Compound; Symmetry; Case; Method; Remark; Result
Mg2TiGeSe6; R3; -; PBEsol; -; lowest optical phonon frequency at Γ (imaginary shown as negative) 57.99 1/cm
Bi2S2Te; C2/m; -; GLLB-SC; doubtful; directional harmonic mean hole mass ⟨1/mh*⟩⁻¹ 1.020 m0
SrCa2Cd; P4mm; -; r2SCAN+SOC; doubtful; mean carrier speed at the Fermi energy 3.727 10⁵ m/s
CaMnF6; R-3; (0001) in-plane biaxial strain of +1%; WC; -; calculated Eg 2.44 eV
CdMg2STe2; C222; -; PBEsol; -; heat of formation -0.75 eV atom⁻¹
NaLi2AsBr6; R-3; -; LDA; -; directional harmonic mean hole mass ⟨1/mh*⟩⁻¹ 2.726 m0
Pb2Fe2OS2F2; I4/mmm; (001) in-plane biaxial strain of -2%; r2SCAN; "doubtful: the run may have ended in a false, metastable or unconverged electronic or spin state; without LO-TO splitting"; highest optical phonon frequency at Γ 596 1/cm
RbGaGeBrCl5; P1; -; PBEsol; -; cell volume per atom 30.3 Å³/atom
CuAg2Al; I4/mmm; -; HSE06; doubtful: it relaxed to a cell whose proportions differ from the given one's by over 8%; calculated Eg 0.00 eV
SrYIr4; F-43m; -; PET-MAD-S 1.6 (machine-learned potential); -; cell volume per atom 18.4 Å³/atom
YRhTe; F-43m; (111) in-plane biaxial strain of -2.4%; PBEsol on HSE06 bands+SOC; -; "mean mobility of electrons over crystal directions at room temperature 354.2 cm² V⁻¹ s⁻¹; electron mobility at room temperature averaged over directions in the strained plane 142.7 cm² V⁻¹ s⁻¹; out-of-plane component of the electron mobility μn under in-plane strain (300 K) 777.4 cm² V⁻¹ s⁻¹; μh (300 K, directional average) 1130 cm² V⁻¹ s⁻¹; average μh in the strain plane at room temperature 1362 cm² V⁻¹ s⁻¹; mobility of holes along the normal to the strained plane at room temperature 666.5 cm² V⁻¹ s⁻¹"
Pb2In2O5; P4/mmm; at the lattice parameters of Ba2In2O5; PBEsol; -; calculated Eg 0.90 eV